Calculated properties

compound  space group  system  theory  remark  result
near-interface Si vacancy bearing 3 H atoms in the Si₂N₂O/Si(001) stack  -  3.5 Å into the Si from interface 1  HISS  one site in one model; shallow levels aren't counted; includes a wider rearrangement of the stack; a broken-symmetry spin state  stable defect charge at E_F − E_V = 0, with E_V that of Si 2 e; thermodynamically stable charge state for E_F at the Si CBM 0.00 e
reaction Al(CH3)(Cp)* → Al(CH3)* + (Cp)* on Al/Ru-terminated RuAl(110)  -  -  harmonic transition-state theory on optB88-vdW//rev-vdW-DF2  the same calculation in rev-vdW-DF2 missed its lab check on barriers  log10 of the backward rate constant in site⁻¹ s⁻¹ at 300 °C and unit coverages 8.5
gas-phase dissociative attachment (e + NbCl₄(NCO) → NCO + NbCl₄⁻)  -  -  CCSD(T)//ωB97X-D3(BJ)  not checked against measurements; some of this molecule's thresholds have a large triples correction  thermodynamic threshold (T = 0 K) 0.64 eV
cation-deficient rocksalt ZnO with 4.17% Zr and 4.17% compensating vacancies on the cation sublattice  -  stress-free, one quasi-random Zn44Zr2O48 cell  DFT-LDA  not checked against measurements  a-axis length 4.222 Å
reaction Cu(P(CH3)3)(acac)(g) + 7/2 O3(g) → Cu(s) + CH3C(O)CHCO(g) + P(CH3)3(g) + CO2(g) + 7/2 O2(g) + 3/2 H2O(g)  -  acac: acetylacetonate  optB88-vdW//rev-vdW-DF2  this method missed its lab check, putting depositions too far uphill  electronic contribution to the reaction energy -10.56 eV; thermodynamic driving force as ΔG of reaction at 200 °C, each gas at 1 bar -13.14 eV; thermodynamic driving force as ΔG of reaction at 300 °C, each gas at 1 bar -13.66 eV; thermodynamic driving force as ΔG of reaction at 400 °C, each gas at 1 bar -14.17 eV
amorphous gallium zinc oxide with an atomic Ga:Zn ratio of 1:2  -  O atom (bonded to 1 Ga and 3 Zn; 2.74 Å from the defect) at interstitial H (charge -1; as H on metal; nearest metals Zn at 1.6 Å, Zn at 1.7 Å, Zn at 2.0 Å, Zn at 2.7 Å and Zn at 3.4 Å)  LAK on r2SCAN geometries  such values missed their lab check; a learned potential made the glass; usually not the lowest form at this charge  ¹⁷O quadrupole coupling constant (C_Q) -2.86 MHz
the gas-phase protolysis Cu(iPr-amd) + (CH3)3CNH2 → Cu((CH3)3CNH) + HiPr-amd  -  HiPr-amd: N,N'-diisopropylacetamidine, iPr-amd: N,N'-diisopropylacetamidinate  PW6B95-D3(BJ)//ωB97X-D3(BJ)  the same calculation in ωB97M-V missed its lab check on transition metals' reaction enthalpies  enthalpy change of the reaction at 298 K 66.5 kJ/mol
amorphous multicomponent oxide with In, Ga and Zn cations in a mole ratio of 2:1:3  -  In atom (bonded to 6 O; 3.96 Å from the defect) at an O vacancy (charge 0; the missing O was bonded to 2 In and 2 Zn; nearest metals In at 1.6 Å, Zn at 1.8 Å, In at 2.3 Å, Zn at 2.5 Å and Zn at 3.4 Å)  LAK on r2SCAN geometries  such values missed their lab check, which had only other elements; a learned potential made the glass  ¹¹⁵In quadrupole coupling C_Q (eQV_zz/h) 142 MHz
polar orthorhombic (Pca21) ZrO₂ with Mg on 6.25% of the cation sites and W on 6.25% of the cation sites  -  stress-free, one quasi-random Zr28Mg2W2O64 cell, uniform polarization reversal with the polar and spacer layers swapping roles  GGA-PBEsol  not checked against measurements; another path to the same state is lower  energy barrier to polarisation reversal, ΔE_b 73.4 meV per formula unit
4H-silicon carbide  -  vanadium-for-Si substitution paired with a Ga-for-Si substitution, on the hexagonal site of Si and the quasi-cubic site of Si, net spin 0 μB at charge 0 and 1 μB at charge -1  HSE06 hybrid DFT  -  mass-weighted atomic displacement between the relaxed 0 and -1 charge states 0.63 amu^½ Å; maximum atomic displacement between charge states 0 and -1 0.07 Å
reactant complex of the gas-phase ligand exchange Sc(acac)3 + BH3 → ScH(acac)2 + BH2OC(CH3)(CHC(CH3)(O))  -  singlet; acac: acetylacetonate  r2SCAN-D4//ωB97X-D3(BJ)  not checked against measurements  relative enthalpy ΔH at 298 K (isolated reactants taken as zero) -71.3 kJ/mol
InAl₃As₄ (indium aluminum arsenide)  #215  F-for-As substitution, an ordered alloy  G0W0 from r2SCAN + r2SCAN relaxation energies  a charge may not be stable; not converged with the cell's size; not checked against measurements  (0/1-) CTL above the VBM 2.17 eV; (1-/2-) CTL above the VBM 2.07 eV
BiSbTe3  P2/m  Cd on Bi's site, an ordered alloy  HSE06 hybrid DFT  this method missed its lab check  most positive stable charge state 0.00 e; lowest stable charge state q -1 e
monoclinic HfO2  P21/c  Nb on Hf's site next to Sc on Hf's site, charge +1, spin 1/2, about C1 symmetry, nucleus: Nb with 7 O at 1.88 to 2.28 Å, part of the defect, 4.27 Å from the atom with the most spin  r2SCAN on HSE06 geometries  transition-metal guests' couplings missed their lab check; in a test radical the isotropic part was over 25% off the all-electron value  isotropic HFCC of niobium-93 -0.27 MHz; anisotropic hyperfine constant b of ⁹³Nb (A∥ = a + 2b) -0.13 MHz
the aqueous reaction CH3C(O)OOH + SiH2(NH2)2 → CH3COOH + SiH(OH)(NH2)2  -  undissociated molecules at 1 mol/L in pure water, no explicit solvent  r2SCAN-D4/SMD//B3LYP-D4  checked against only a few measurements  change in Gibbs energy on reaction at 25 °C -438.0 kJ/mol
amorphous indium gallium oxide with an atomic In:Ga ratio of 2:1  -  O atom (bonded to 2 In and 1 Ga; 3.80 Å from the defect) at interstitial H (charge -1; as H on metal; nearest metals In at 1.7 Å, Ga at 2.6 Å, In at 2.8 Å, In at 3.0 Å and In at 3.4 Å)  r2SCAN meta-GGA  such values missed their lab check; a learned potential made the glass; usually not the lowest form at this charge; includes a lasting rearrangement of the glass  ¹⁷O quadrupole coupling constant (C_Q) 2.61 MHz; EFG tensor asymmetry 0.50
clean ZrN(100) surface  -  ordered monolayer of the carboxylic acid C9H18O2 (R-COOH → RCOO* + ½ H2, R = octyl)  rev-vdW-DF2  this kind of calculation missed its lab check  SAM packing density with the lowest energy per adsorbate (3.18 vs 3.82 vs 4.77) 4.77 molecules/nm²
SiO₂ on (001)-oriented Si₀.₅Ge₀.₅ strained to match the silicon lattice  -  Si atom (bonded to 1 O at 1.66 Å, 2 Si at 2.36 to 2.61 Å and 1 Ge at 2.40 Å; 1.4 Å from the defect's centre; 0.8 Å into the Si0.5Ge0.5 from the interface) at an O vacancy (charge 0; 0.4 Å into the Si0.5Ge0.5 from the interface) in a stack  PBEsol ΔSCF on HSE06 geometries  atoms' shifts narrowly missed their lab check; one small model of the interface; the alloy is an ordered stand-in; the frozen core made Si's shifts 12% too large in test molecules  Si 2p chemical shift relative to the same atom in the absence of the defect -0.57 eV; Si 2p binding-energy shift excluding final-state screening, vs. the same atom with no defect -0.09 eV; final-state contribution to the Si 2p core-level shift relative to the same atom without the defect -0.48 eV
β-Si₃N₄(0001) with F and NH coverages of 6.0 and 6.0 nm⁻²  -  etch step (*N)SiF3 + H2O(g) → *NH + SiF3(OH)(g) (H2O breaking the last Si-N back bond; once the site has reacted with 2 HF), 1.50 nm² cell  HSE06-D3(BJ)//r2SCAN+rVV10 with a CCSD(T) cluster correction  not checked against measurements  adsorption energy ΔE_ads of the unreacted species (more negative = more strongly bound) -0.43 eV; E(separated products) − E(separated reactants) -0.44 eV; reaction energy from separated reactants to adsorbed products -0.71 eV; desorption energy of the gas-phase product 0.27 eV
Zn2SnO4  P4122  Mo on Zn's site, on the 4a site with 6 O neighbours at a mean 2.13 Å  r2SCAN with HSE06 band edges  a lower state may be missing; a further charge may be stable  most positive stable charge state 4 e; lowest stable charge state q 0.00 e
Mo(110) without adsorbates  -  one impact of a neutral 50 eV Ar atom, incident along the normal, aimed at a point 0.1 Å from the middle of the widest gap between the top atoms, on a line that passes 1.56 Å from Mo at the top and 1.72 Å from Mo at the top, slab at 0 K, depths below the host's highest atom, negative above it  r2SCAN molecular dynamics  one trajectory, not a mean  slab kinetic energy at 209 fs 14.45 eV; slab kinetic energy at 249.9 fs 12.46 eV; slab kinetic energy at 549.7 fs 9.67 eV
amorphous indium zinc oxide with an atomic In:Zn ratio of 5:1  -  60 In atoms, defect-free, quenched sample 6  r2SCAN meta-GGA  not checked against measurements; a learned potential made the glass  mean initial-state In 1s BE shift of the 29 atoms with 5 O nearest neighbors (vs. the overall In mean) 0.08 eV; mean initial-state In 1s BE shift of the 29 atoms with 6 O nearest neighbors (vs. the overall In mean) -0.10 eV
TaN  Fm-3m  (111) surface, 17.8 Å slab, relaxed in the 1×1 cell, cut between atomic planes 1.27 Å apart, with Ta outermost on one side and N on the other, on the side cut with N outermost, for the Ta atom 0.84 Å below the outermost atom  r2SCAN meta-GGA  in r2SCAN the structure is unstable, or nearly so, even before it's strained; may depend on the slab's thickness; the slab may have begun to change phase, so it may depend on the thickness; the clean faces are a reconstruction, which may need heat to form; the slab has begun to turn into another phase  outward displacement from the ideal bulk position 0.47 Å; lateral atomic relaxation from the bulk-truncated position 1.78 Å; QTAIM atomic charge 2.31 e; closest Ta-N contact 1.981 Å
amorphous gallium zinc oxide with an atomic Ga:Zn ratio of 2:1  -  O atom (neighbours Ga at 1.79 Å (which has 4 O), Ga at 1.88 Å (4 O), Zn at 1.94 Å (4 O)), defect-free, quenched sample 8, 1 eV broadening, energy scale calibrated to ZnO's measured peak  LAK with a full core hole on r2SCAN geometries  not checked against measurements; a learned potential made the glass  O K-edge XANES peak height (absolute cross section, peak 1 of 2) 1.41 Mb; O K-edge absorption cross section at the 2nd of 2 peaks 0.40 Mb